DFT results

PBEsol on rescaled r²SCAN geometries run on Al (space group Fm-3m), interstitial O paired with W substituting for Al, 108-site supercell, pair separation 3.44 Å, 2 common host neighbors, O coordinated by 4 Al (remark: not checked against measurements; takes r2SCAN's k-mesh correction, which is too large for this functional; may not be converged with the k-mesh) finished: Eb (positive if bound) = 0.038 eV
r2SCAN run on Cu (space group Fm-3m), substitutional Ag-Cl pair (both on Cu sites), 108-site supercell, pair separation 3.50 Å, lattice-site separation 3.57 Å, 4 common host neighbors (remark: this method missed its lab check on indium's pairs in Cu and Ag) finished: Eb (positive if bound) = 0.054 eV
rev-vdW-DF2 on r²SCAN+rVV10 geometries run on lone In atom on a free-standing graphene membrane with a divacancy, 4 of its perimeter carbon atoms being replaced by N (remark: the same calculation in r2SCAN+rVV10 missed its lab check) finished: binding energy at the most stable site, relative to the free atom (positive = bound) = 3.74 eV, transition-state energy for penetration relative to the free atom = -2.31 eV, energy at the most stable site relative to an adatom on the pristine sheet = -2.80 eV, energy of the penetration transition state referenced to the adatom on the pristine sheet = -1.36 eV
r²SCAN+rVV10 run on one Ru atom on free-standing monolayer 1H-MoS2 with one S vacancy in the upper face, at 6% biaxial tension (remark: this method missed its lab check) finished: binding energy at the most stable site, relative to the free atom (positive = bound) = 5.28 eV, transition-state energy for penetration relative to the free atom = -4.20 eV, adsorption energy at the most stable site relative to bulk Ru, negative if more stable than the bulk = 1.39 eV, ETS for penetration vs. bulk Ru = 2.47 eV, energy at the most stable site relative to an adatom on the pristine sheet = -2.03 eV, energy of the penetration transition state referenced to the adatom on the pristine sheet = -0.94 eV
rev-vdW-DF2 on r²SCAN+rVV10 geometries run on one Au atom on free-standing pristine monolayer 1H-MoS2, at 2% biaxial tension (remark: the same calculation in r2SCAN+rVV10 missed its lab check) finished: binding energy at the most stable site, relative to the free atom (positive = bound) = 0.92 eV, transition-state energy for penetration relative to the free atom = 3.72 eV
PBEsol on rescaled r²SCAN geometries run on CuAl2 (space group I4/mcm), interstitial O paired with Ti substituting for Al, theta-phase crystal structure, 96 atomic sites per supercell (remark: not checked against measurements; the interaction reaches far, so further shells and periodic images may matter) finished: binding energy Eb in the most energetically favorable arrangement identified (positive values indicate attraction) = 0.044 eV
RPBE on r²SCAN+rVV10 geometries run on single V atom on freestanding single-vacancy (SV) graphene, one C atom removed (remark: the same calculation in r2SCAN+rVV10 missed its lab check) finished: binding energy at the most stable site, relative to the free atom (positive = bound) = 6.70 eV, transition-state energy for penetration relative to the free atom = -3.56 eV, energy at the most stable site relative to an adatom on the pristine sheet = -6.05 eV, energy of the penetration transition state referenced to the adatom on the pristine sheet = -2.91 eV
rev-vdW-DF2 on r²SCAN+rVV10 geometries run on isolated Li adatom on free-standing 1H-phase monolayer MoS2 with one S vacancy in the top surface, strained biaxially by +4% (tensile) (remark: the same calculation in r2SCAN+rVV10 missed its lab check) finished: binding energy at the most stable site, relative to the free atom (positive = bound) = 2.70 eV, transition-state energy for penetration relative to the free atom = 0.99 eV, energy at the most stable site relative to an adatom on the pristine sheet = -0.39 eV, energy of the penetration transition state referenced to the adatom on the pristine sheet = 3.30 eV
r²SCAN+rVV10 run on Al adatom on a free-standing 1T-PtSe2 monolayer containing a single top-layer Se vacancy (remark: this method missed its lab check; may not be converged) finished: binding energy at the most stable site, relative to the free atom (positive = bound) = 4.81 eV, transition-state energy for penetration relative to the free atom = -2.18 eV, adsorption energy at the most stable site relative to bulk Al, negative if more stable than the bulk = -1.07 eV, ETS for penetration vs. bulk Al = 1.55 eV, energy at the most stable site relative to an adatom on the pristine sheet = -2.88 eV, energy of the penetration transition state referenced to the adatom on the pristine sheet = -0.25 eV
rev-vdW-DF2 on r²SCAN+rVV10 geometries run on one Sc atom on free-standing graphene with a divacancy whose 4 rim atoms each carry one H (remark: the same calculation in r2SCAN+rVV10 missed its lab check) finished: binding energy at the most stable site, relative to the free atom (positive = bound) = 2.56 eV, transition-state energy for penetration relative to the free atom = -1.74 eV, energy at the most stable site relative to an adatom on the pristine sheet = -1.01 eV, energy of the penetration transition state referenced to the adatom on the pristine sheet = -0.20 eV
r²SCAN+rVV10 run on Re single atom on freestanding graphene with a one-hexagon pore whose 6 edge atoms are singly passivated by H (remark: this method missed its lab check; a second code binds it more weakly; a lower state that displaces an atom of the sheet isn't counted) finished: binding energy at the most stable site, relative to the free atom (positive = bound) = 0.80 eV
HSE06+rVV10 on r²SCAN+rVV10 geometries run on single In atom on suspended 1H-MoS2 monolayer with a 21.8° 5-7 tilt grain boundary having S-S bonds (remark: the same calculation in r2SCAN+rVV10 missed its lab check) finished: binding energy at the most stable site, relative to the free atom (positive = bound) = 2.76 eV, transition-state energy for penetration relative to the free atom = -0.77 eV, energy at the most stable site relative to an adatom on the pristine sheet = -1.27 eV, energy of the penetration transition state referenced to the adatom on the pristine sheet = 0.72 eV
r²SCAN+rVV10 run on single Fe atom on freestanding 1H-MoTe2 monolayer with an Te divacancy formed by removing the top and bottom Te atoms of one column (remark: this method missed its lab check) finished: binding energy at the most stable site, relative to the free atom (positive = bound) = 3.74 eV, transition-state energy for penetration relative to the free atom = -2.94 eV, adsorption energy at the most stable site relative to bulk Fe, negative if more stable than the bulk = 1.15 eV, ETS for penetration vs. bulk Fe = 1.94 eV, energy at the most stable site relative to an adatom on the pristine sheet = -2.20 eV, energy of the penetration transition state referenced to the adatom on the pristine sheet = -1.40 eV
RPBE on r²SCAN+rVV10 geometries run on isolated Ti atom on defective free-standing ML 1H-MoSe2 (one V_Se, upper Se sublayer) (remark: the same calculation in r2SCAN+rVV10 missed its lab check) finished: binding energy at the most stable site, relative to the free atom (positive = bound) = 4.81 eV, transition-state energy for penetration relative to the free atom = -1.13 eV, energy at the most stable site relative to an adatom on the pristine sheet = -3.22 eV, energy of the penetration transition state referenced to the adatom on the pristine sheet = 0.47 eV
RPBE on r²SCAN+rVV10 geometries run on one Ca atom on free-standing graphene with a four-atom vacancy (one C plus its three nearest neighbours removed) whose 6 rim atoms each carry one H (remark: the same calculation in r2SCAN+rVV10 missed its lab check) finished: binding energy at the most stable site, relative to the free atom (positive = bound) = 1.71 eV, transition-state energy for penetration relative to the free atom = -1.13 eV, energy at the most stable site relative to an adatom on the pristine sheet = -1.35 eV, energy of the penetration transition state referenced to the adatom on the pristine sheet = -0.78 eV
HSE06+rVV10 on r²SCAN+rVV10 geometries run on single Na atom on suspended 1H-MoS2 monolayer with a 21.8° 5-7 tilt grain boundary having Mo-Mo bonds (remark: the same calculation in r2SCAN+rVV10 missed its lab check) finished: binding energy at the most stable site, relative to the free atom (positive = bound) = 3.06 eV, transition-state energy for penetration relative to the free atom = 1.53 eV, energy at the most stable site relative to an adatom on the pristine sheet = -1.60 eV, energy of the penetration transition state referenced to the adatom on the pristine sheet = 3.00 eV
RPBE on r²SCAN+rVV10 geometries run on isolated K atom on substrate-free single-layer h-BN with a 21.8° misorientation tilt boundary of pentagons and heptagons having homonuclear N-N bonds (remark: the same calculation in r2SCAN+rVV10 missed its lab check) finished: binding energy at the most stable site, relative to the free atom (positive = bound) = 0.13 eV, transition-state energy for penetration relative to the free atom = 6.88 eV, energy at the most stable site relative to an adatom on the pristine sheet = -0.21 eV, energy of the penetration transition state referenced to the adatom on the pristine sheet = 6.80 eV
HSE06+rVV10 on r²SCAN+rVV10 geometries run on one Fe atom on free-standing pristine monolayer GaS (remark: the same calculation in r2SCAN+rVV10 missed its lab check) finished: binding energy at the most stable site, relative to the free atom (positive = bound) = 1.76 eV, transition-state energy for penetration relative to the free atom = -0.25 eV
rev-vdW-DF2 on r²SCAN+rVV10 geometries run on one Ca atom on defect-free freestanding single-layer InSe (remark: the same calculation in r2SCAN+rVV10 missed its lab check) finished: binding energy at the most stable site, relative to the free atom (positive = bound) = 2.90 eV
rev-vdW-DF2 on r²SCAN+rVV10 geometries run on one Sn atom on free-standing monolayer h-BN with a 21.8° tilt boundary of pentagons and heptagons, with B-B bonds (remark: the same calculation in r2SCAN+rVV10 missed its lab check) finished: binding energy at the most stable site, relative to the free atom (positive = bound) = 0.99 eV, transition-state energy for penetration relative to the free atom = 4.78 eV, energy at the most stable site relative to an adatom on the pristine sheet = -0.47 eV, energy of the penetration transition state referenced to the adatom on the pristine sheet = 5.30 eV
r²SCAN+rVV10 run on one W atom on free-standing pristine monolayer h-BN, at 6% biaxial tension (remark: this method missed its lab check) finished: binding energy at the most stable site, relative to the free atom (positive = bound) = 0.48 eV, transition-state energy for penetration relative to the free atom = 1.46 eV, adsorption energy at the most stable site relative to bulk W, negative if more stable than the bulk = 7.88 eV, ETS for penetration vs. bulk W = 9.82 eV
HSE06+rVV10 on r²SCAN+rVV10 geometries run on isolated Li atom on defective free-standing ML 1H-WS2 (one V_S, upper S sublayer) (remark: the same calculation in r2SCAN+rVV10 missed its lab check) finished: binding energy at the most stable site, relative to the free atom (positive = bound) = 2.51 eV, energy at the most stable site relative to an adatom on the pristine sheet = -1.09 eV
RPBE on r²SCAN+rVV10 geometries run on one Cd atom on free-standing graphene with a four-atom hole (one C and its three neighbours) (remark: the same calculation in r2SCAN+rVV10 missed its lab check) finished: binding energy at the most stable site, relative to the free atom (positive = bound) = -0.14 eV, energy at the most stable site relative to an adatom on the pristine sheet = 0.03 eV
r²SCAN+rVV10 run on one palladium atom on free-standing monolayer 1H-MoTe2 with one molybdenum vacancy (remark: this method missed its lab check) finished: binding energy at the most stable site, relative to the free atom (positive = bound) = 6.22 eV, transition-state energy for penetration relative to the free atom = -3.48 eV, adsorption energy at the most stable site relative to bulk Pd, negative if more stable than the bulk = -1.78 eV, ETS for penetration vs. bulk Pd = 0.96 eV, energy at the most stable site relative to an adatom on the pristine sheet = -3.34 eV, energy of the penetration transition state referenced to the adatom on the pristine sheet = -0.60 eV
RPBE on r²SCAN+rVV10 geometries run on one Fe atom on free-standing monolayer 1H-MoSe2 with O in place of one Se of the upper face (remark: the same calculation in r2SCAN+rVV10 missed its lab check) finished: binding energy at the most stable site, relative to the free atom (positive = bound) = 1.16 eV, transition-state energy for penetration relative to the free atom = -0.01 eV, energy at the most stable site relative to an adatom on the pristine sheet = 0.01 eV, energy of the penetration transition state referenced to the adatom on the pristine sheet = 1.16 eV
RPBE on r²SCAN+rVV10 geometries run on one Cd atom on free-standing monolayer 1H-WS2 with one S vacancy in the upper face (remark: the same calculation in r2SCAN+rVV10 missed its lab check) finished: binding energy at the most stable site, relative to the free atom (positive = bound) = -0.80 eV, transition-state energy for penetration relative to the free atom = 7.68 eV, energy at the most stable site relative to an adatom on the pristine sheet = 0.65 eV, energy of the penetration transition state referenced to the adatom on the pristine sheet = 7.53 eV
r²SCAN+rVV10 run on Au on free-standing 1L h-BN with a V_B under +4% biaxial strain (tensile) (remark: this method missed its lab check) finished: binding energy at the most stable site, relative to the free atom (positive = bound) = 4.26 eV, transition-state energy for penetration relative to the free atom = -3.62 eV, adsorption energy at the most stable site relative to bulk Au, negative if more stable than the bulk = -0.44 eV, ETS for penetration vs. bulk Au = 0.20 eV, energy at the most stable site relative to an adatom on the pristine sheet = -3.63 eV, energy of the penetration transition state referenced to the adatom on the pristine sheet = -2.99 eV
HSE06+rVV10 on r²SCAN+rVV10 geometries run on one K atom on free-standing monolayer 1H-MoS2 with a vacancy of one Mo and all its six S neighbours (remark: the same calculation in r2SCAN+rVV10 missed its lab check; the empty opening is metastable) finished: binding energy at the most stable site, relative to the free atom (positive = bound) = 3.48 eV, transition-state energy for penetration relative to the free atom = -2.14 eV, energy at the most stable site relative to an adatom on the pristine sheet = -1.57 eV, energy of the penetration transition state referenced to the adatom on the pristine sheet = -0.23 eV
r²SCAN+rVV10 run on isolated Cu atom on a suspended pristine 1H-WS2 monolayer (remark: this method missed its lab check) finished: binding energy at the most stable site, relative to the free atom (positive = bound) = 1.45 eV, transition-state energy for penetration relative to the free atom = 3.02 eV, adsorption energy at the most stable site relative to bulk Cu, negative if more stable than the bulk = 2.69 eV, ETS for penetration vs. bulk Cu = 7.16 eV
r²SCAN+rVV10 run on Mo adatom on freestanding h-BN (monolayer) with a four-atom pore, made by removing one N and its three neighbours, with each of the 6 rim atoms capped by a single H (remark: this method missed its lab check; a lower state that displaces an atom of the sheet isn't counted) finished: binding energy at the most stable site, relative to the free atom (positive = bound) = 0.32 eV, adsorption energy at the most stable site relative to bulk Mo, negative if more stable than the bulk = 5.67 eV, energy at the most stable site relative to an adatom on the pristine sheet = -0.07 eV
rev-vdW-DF2 on r²SCAN+rVV10 geometries run on isolated Pt adatom on free-standing 1H-phase monolayer MoS2 with one S vacancy in the top surface, strained biaxially by +2% (tensile) (remark: the same calculation in r2SCAN+rVV10 missed its lab check) finished: binding energy at the most stable site, relative to the free atom (positive = bound) = 5.91 eV, transition-state energy for penetration relative to the free atom = -1.31 eV, energy at the most stable site relative to an adatom on the pristine sheet = -2.69 eV, energy of the penetration transition state referenced to the adatom on the pristine sheet = 1.92 eV
rev-vdW-DF2 on r²SCAN+rVV10 geometries run on single Mg atom on freestanding graphene with a divacancy reconstructed into three pentagons and three heptagons (remark: the same calculation in r2SCAN+rVV10 missed its lab check) finished: binding energy at the most stable site, relative to the free atom (positive = bound) = 0.67 eV, transition-state energy for penetration relative to the free atom = 5.33 eV, energy at the most stable site relative to an adatom on the pristine sheet = -0.51 eV, energy of the penetration transition state referenced to the adatom on the pristine sheet = 5.48 eV